Computed values

Cs2Ag2GeS4 (space group Fddd)
functional: r2SCAN+rVV10
E_form: -0.82 eV per atom

K5Na3O4 (space group Amm2)
functional: HSE06
E_form: -1.00 eV per atom

Cr3FHO5 (space group Cm)
functional: r2SCAN
E_form: -2.23 eV per atom

Br3ClK2Pd (space group Amm2)
functional: r2SCAN+rVV10
E_form: -1.41 eV per atom